compound & space group & system & functional & remark & A_iso(¹⁷⁷Hf) [MHz] & axial part (A∥ − A_iso)/2 of the ¹⁷⁷Hf hyperfine tensor [MHz] \\
\hline
monoclinic HfO2 & P21/c & Lu on Hf's site next to Sc on Hf's site, charge -1, spin 1/2, about C1 symmetry, nucleus: Hf with 7 O at 2.03 to 2.27 Å, 3.87 Å from the atom with the most spin & DD-PBE0 on HSE06 geometries & this charge is never the stable one; the isotropic part lacks core polarization & -2.28 & 0.04 \\